CsRbIn2O2 [Cm] | optB88-vdW | calculated direct gap E_g,dir 1.450 eV
TaMoRu4Rh2 [P4/mmm] | GGA-PBEsol | mean atomic volume 14.0 A^3/atom
Hf2Pd3Pt3 [Fmmm] | r²SCAN | mass per unit volume 16.45 g/cm³ | average nearest-neighbour interatomic distance 2.815 Å | lattice parameter a 7.942 Å | b-axis length 7.982 Å | cell parameter along the c axis 8.036 Å | avg. distance from Pd to its 12 NNs 2.824 Å
TaW5 intermetallic [Cmmm, #65], P = 6 GPa | HSE06 | mean atomic volume 15.8 A^3/atom